DFT results

crystal, space group, method, result
K2InNpCl6, "C2/m, #12", r2SCAN+rVV10, energy above the ground-state hull 100 meV/atom; cohesive energy 3.79 eV per atom; density 3.22 g/cm³; spin-orbit-corrected formation energy per atom -2.039 eV per atom
CsPuBS4, P-1, r2SCAN meta-GGA, computed VBM–CBM gap 0.58 eV
Rb2YGaSi4O12, C2/c, r2SCAN shifted to the HSE06 gap, n_∞ 1.58; electronic contribution to the dielectric constant 2.49; real part of the complex refractive index at 589 nm 1.59; double refraction at long wavelengths 0.010; birefringence value (Δn) at λ = 589 nm 0.010; Abbe number V_d 69
VCo2Ni2, "C2/m, #12", r2SCAN meta-GGA, volume per atom 11.0 Å³ per atom
CaIrGaAl, "C2/m, #12", r2SCAN meta-GGA, shear modulus 38.6 GPa; elastic modulus (E) 96.2 GPa; transverse contraction ratio 0.25; density 6.94 g/cm³; bulk modulus (K) 60.1 GPa; universal elastic anisotropy (A_U) 0.84
SrPd3In2, "P6_3/mmc, #194", r2SCAN meta-GGA, Sr 4d partial density of states at the Fermi level per eV per Sr atom 0.41; Pd 4d partial density of states at the Fermi level per eV per Pd atom 0.22; In 5s partial density of states at the Fermi level per eV per In atom 0.080; In 5p partial density of states at the Fermi level per eV per In atom 0.51
ZnInAlSe4, "I-4, #82", r2SCAN+rVV10 shifted to the HSE06 gap, n_∞ 2.49; electronic contribution to the dielectric constant 6.19; real part of the complex refractive index at 589 nm 2.68; double refraction at long wavelengths 0.002; birefringence value (Δn) at λ = 589 nm 0.001; energy at which direct absorption first reaches 1 per micrometre 2.50 eV
Sm2Pt6P3, "I4_1/amd, #141", r2SCAN meta-GGA, density of states at the Fermi level 0.47 per eV per atom
CaCu3Ga2Sb2O12, Pn-3, r2SCAN+U, Ga quadrupolar asymmetry parameter η_Q 0.00; modulus of the gallium nuclear quadrupole coupling e²Qq/h 1.84 MHz; highest NQR transition frequency for Ga 0.921 MHz; principal EFG component V_zz at the Sb site -1.28 ×10²¹ V/m²; Sb quadrupolar asymmetry parameter η_Q 0.00; modulus of the antimony nuclear quadrupole coupling e²Qq/h 16.8 MHz
AsOCl, "C2, #5", r2SCAN+rVV10 shifted to the HSE06 gap, n_∞ 1.90; electronic contribution to the dielectric constant 3.62; real part of the complex refractive index at 589 nm 1.95; double refraction at long wavelengths 0.267; birefringence value (Δn) at λ = 589 nm 0.307; Abbe number V_d 26
Sr8CrRh3O16, "I-42m, #121", r2SCAN meta-GGA, density of states at the Fermi level 0.37 per eV per atom
Cr3NiPt12, "P4/mmm, #123", r2SCAN meta-GGA, shortest Ni–Pt bond length 2.73 Å; minimum Pt–Pt interatomic distance 2.73 Å; shortest Cr–Pt bond length 2.74 Å